{"formula": "TiN/o-Hf0.5Zr0.5O2/TiN stack in short circuit ((001)-oriented Pca2_1 film, Ti-terminated (111) electrodes)", "case": "8 cation planes thick, ordered alloy, rock-salt TiN strained to fit the film, abrupt single-domain model, polarization counted from cubic fluorite, with 1/2 F added for each outermost cation at its top interface", "xc": "TASK on r2SCAN+rVV10 geometries", "remark": "not checked against measurements; sensitive to spin; such voltages were far off in lab checks, mostly with the wrong sign", "built-in voltage (ΦBn,top − ΦBn,bottom)/q at D = 0 [V]": 0.09}